First-principles data

An O atom (of a hydroxyl; neighbours Ga at 1.98 Å (which has 5 O), Zn at 2.08 Å (5 O), Zn at 2.25 Å (5 O); H at 0.983 Å; 0.98 Å from the defect) at interstitial H (charge +1; as a hydroxyl; nearest metals Zn at 2.5 Å, Ga at 2.5 Å, Zn at 2.5 Å, Zn at 2.6 Å and Ga at 2.8 Å) in amorphous Ga-Zn-O with Ga:Zn = 1:1 was studied in LAK with a full core hole on r²SCAN geometries (remark: such values missed their lab check; a learned potential made the glass; includes a lasting rearrangement of the glass), where its O K-edge XANES onset shift (same atom, with defect minus without) equals 1.58 eV and its centre-of-gravity shift of the O K-edge absorption spectrum with respect to the same atom in the defect-free cell equals 0.75 eV.
Within LAK with a full core hole on r²SCAN geometries, an O atom (neighbours Ga at 1.86 Å (which has 5 O), Ga at 1.87 Å (5 O), Ga at 1.94 Å (5 O); 2.64 Å from the defect) at an O vacancy (charge 0; the missing O was bonded to 1 In, 1 Ga and 1 Zn; nearest metals In at 2.3 Å, Zn at 2.3 Å, Ga at 2.6 Å, Ga at 2.6 Å and Zn at 3.2 Å) in amorphous indium gallium zinc oxide with an atomic ratio of In:Ga:Zn = 1:4:1 (remark: such values missed their lab check; a learned potential made the glass; it may ionize in a larger cell; includes a lasting rearrangement of the glass) is found to have an O K-edge XANES onset shift (same atom, with defect minus without) of -0.27 eV and a centre-of-gravity shift of the O K-edge absorption spectrum with respect to the same atom in the defect-free cell of 0.34 eV.